Crystal & Space group & System & Functional & Result & measured \\
\hline
NbAuAl2 & P4/mmm & - & MACE-MPA-0 (machine-learned potential) & lowest Γ-point phonon frequency excluding acoustic modes (imaginary reported as negative) 47.99 1/cm & - \\
Hg2Zn3S5 & R3m & +2% uniaxial strain along [11-20], other dimensions held & r2SCAN & lowest Γ-point phonon frequency excluding acoustic modes (imaginary reported as negative) 22.56 1/cm & - \\
CaSiTeO₆ & P6̄c2 & - & r2SCAN+D3(BJ)-ATM & lowest Γ-point phonon frequency excluding acoustic modes (imaginary reported as negative) 64.23 1/cm; average electronic part of the relative permittivity 3.200; long-wavelength index of refraction (isotropic average) 1.789; optical anisotropy Δn (ne − no) -0.147 & - \\
MnPb2 & I4/mcm & +1.5% shear strain between [110] and [001] & MACE-MPA-0 (machine-learned potential) & lowest Γ-point phonon frequency excluding acoustic modes (imaginary reported as negative) 41.06 1/cm & - \\
GaAl₃AsBi₃ & P3m1 & - & r2SCAN & lowest Γ-point phonon frequency excluding acoustic modes (imaginary reported as negative) 30.96 1/cm & - \\
ZrSrAs₂O₈ & C2/m & - & r2SCAN+D3(BJ)-ATM & lowest Γ-point phonon frequency excluding acoustic modes (imaginary reported as negative) -46.23 1/cm; average electronic part of the relative permittivity 3.141; long-wavelength index of refraction (isotropic average) 1.772 & - \\
Pt₃Nb & Pm3̄m & - & BEEF-vdW & lowest Γ-point phonon frequency excluding acoustic modes (imaginary reported as negative) 98.29 1/cm & - \\
NiIr₂ & P3̄m1 & uniaxial ε_[112̄0] = +2%, ε⊥ = 0 & HSE06 & lowest Γ-point phonon frequency excluding acoustic modes (imaginary reported as negative) 89.83 1/cm & - \\
rhombohedral potassium niobate & - & -1% equibiaxial strain in (0001) & r2SCAN & lowest Γ-point phonon frequency excluding acoustic modes (imaginary reported as negative) 183.6 1/cm; average electronic part of the relative permittivity 4.976; long-wavelength index of refraction (isotropic average) 2.231; optical anisotropy Δn (ne − no) -0.075 & unstrained KNbO3 (Amm2): electronic permittivity 4.5 (single crystal, at 1060 nm, square of refractive index at 1.06 um), refractive index 2.3, size of the birefringence 0.1478 (single crystal) \\
TlBaO₆I & P312 & - & r2SCAN+D3(BJ)-ATM & lowest Γ-point phonon frequency excluding acoustic modes (imaginary reported as negative) 57.52 1/cm; average electronic part of the relative permittivity 3.527; long-wavelength index of refraction (isotropic average) 1.878 & - \\
Si (silicon) & C2/m & - & PBEsol & lowest Γ-point phonon frequency excluding acoustic modes (imaginary reported as negative) 71.92 1/cm; average lattice thermal conductivity at room temperature 47.49 W/m·K; directionally averaged lattice thermal conductivity at room temperature without isotope scattering 48.92 W/m·K & Si (diamond cubic, Fd-3m): thermal conductivity 150 W/(m K) (300 K) \\
Sn₂Pb₂SeTe₃ & R3m & +1% (0001) biaxial strain, out-of-plane dimension fixed & PBEsol & lowest Γ-point phonon frequency excluding acoustic modes (imaginary reported as negative) 16.99 1/cm & - \\
orthorhombic perovskite magnesium titanate & - & - & rigid-ion Morse (force field) & lowest Γ-point phonon frequency excluding acoustic modes (imaginary reported as negative) 95.40 1/cm & - \\
Zr₄Hf & Immm & +1% equibiaxial strain in (010) & PBEsol & lowest Γ-point phonon frequency excluding acoustic modes (imaginary reported as negative) 75.51 1/cm & - \\
VP4 & C2/c & -1.6% biaxial strain in the (100) plane & PBEsol & lowest Γ-point phonon frequency excluding acoustic modes (imaginary reported as negative) 152.3 1/cm & - \\
CsKGe2F6 & Pm & - & PBEsol & lowest Γ-point phonon frequency excluding acoustic modes (imaginary reported as negative) 29.56 1/cm & - \\